PBEsol predicts that HfCoGe2 (P4/nmm) (+3% biaxial strain in the (110) plane) has a softest optical mode frequency at q = 0 (negative if unstable) of 86.37 cm^-1. PET-OMat-S (machine-learned potential) predicts that Li2Cu3Ni3 (Fmmm) has a formation enthalpy of 0.0 eV per atom. r2SCAN-L gives Pd$_5$Sn (C2/m, monoclinic) a calculated E$_g$ of 0.0 eV. mBEEF gives PtZn2In (I-4m2) an electronic DOS in a window of about ±0.2 eV centered on the Fermi energy of 0.152 states/eV per atom and a mean magnitude of the group velocity on the Fermi surface of 12.29 10⁵ m/s. PET-OMat-S (machine-learned potential) gives Sr3CaNi4C4 (I-42m) a formation enthalpy of 0.1 eV per atom. PET-OMat-S (machine-learned potential) gives MgCu$_2$SiS$_4$ (I$\bar{4}$2m, tetragonal) a softest optical mode frequency at q = 0 (negative if unstable) of 78.97 cm^-1. Measurements on BeO (P63mc) find a band gap of 10.6 eV. LDA predicts that wurtzite BeO (P63mc) has a calculated E$_g$ of 7.5 eV. PET-MAD-S 1.6 (machine-learned potential) gives CuIn$_2$ (R$\bar{3}$m, rhombohedral) a formation enthalpy of 0.1 eV per atom.